Task: estimate the r²SCAN-D4//ωB97X-D3(BJ) result for the gas-phase dissociative electron attachment e⁻ + Hf(NMe2)3(NEtMe) → Hf(NMe2)3 + NEtMe⁻ (remark: not checked against measurements).
Answer: minimum energy thermochemically required for the reaction at 0 K 3.34 eV

Task: estimate the r²SCAN with HSE06 band edges result for the Cl(O) defect in hexagonal lanthana (on the 1a site with 6 La + 6 O neighbours at a mean 2.94 Å) (remark: a further charge may be stable; this method missed its lab check).
Answer: lowest stable defect charge state 0.00 e

Task: estimate the hybrid DFT (HSE06) result for polar orthorhombic (Pca21) ZrO2 with Ga on 3.12% of the cation sites, Sc on 3.12% of the cation sites and compensating vacancies on 1.56% of the O sites (stress-free, one quasi-random Zr30GaScO63 cell) (remark: not checked against measurements).
Answer: mean electronic dielectric constant 4.63

Task: estimate the DFT (r2SCAN) result for H_i in low-density a-InGaZnO4 (ρ = 5.24 g/cm³) (mean over O sites bonded to 3 In) (remark: a learned potential made the glass; not checked against measurements).
Answer: energy offset from the mean O site, q = +1 -0.24 eV

Task: estimate the r²SCAN+rVV10//rev-vdW-DF2 result for an adlayer of vtms on Al-terminated θ-CuAl2(001) (1.46 nm² cell, vtms: vinyltrimethylsilane, SiC5H12) (remark: not checked against measurements).
Answer: E_ads per adsorbate at 0.7 nm⁻² (average, negative = bound) -1.71 eV, E_ads per adsorbate at 1.4 nm⁻² (average, negative = bound) -1.76 eV, E_ads per adsorbate at 2.1 nm⁻² (average, negative = bound) -1.72 eV and E_ads per adsorbate at 2.7 nm⁻² (average, negative = bound) -1.75 eV

Q: What does ωB97M-V//ωB97X-D3(BJ) give for the gas-phase complex formed by Si(OCH3)3(CH2CH2CH3) and SiH3NHSiH3 before they react to give Si(OCH3)2(N(SiH3)2)(CH2CH2CH3) with loss of CH3OH (singlet; second reactant: a molecular model of an imide bridge; surface modeled: silicon nitride) (remark: not checked against measurements)?
A: The ΔH_298 with respect to the isolated reactants is -31.0 kJ mol⁻¹.

Task: estimate the PBEsol with a finer k-mesh on r²SCAN+rVV10 geometries result for a shorted capacitor of polar (Pca21) Hf0.5Zr0.5O2 (001) between W(110) electrodes (8 cation planes thick, ordered alloy, bcc W strained to fit the film, abrupt single-domain model, polarization counted from cubic fluorite, with Y in place of all the outermost cations and 1/2 O removed for each outermost cation at its top interface, at the top electrode) (remark: the same calculation in r2SCAN+rVV10 missed its lab check; includes any change in the interface's bonding).
Answer: change in electron Schottky barrier height on polarization reversal (P away from minus toward the electrode) 1.43 eV

Task: estimate the PBE0-D3(BJ)//ωB97X-D3(BJ) result for the reaction SbOF(g) + e⁻ → SbF⁻(g) + O(g) (remark: not checked against measurements).
Answer: minimum energy thermochemically required for the reaction at 0 K 3.23 eV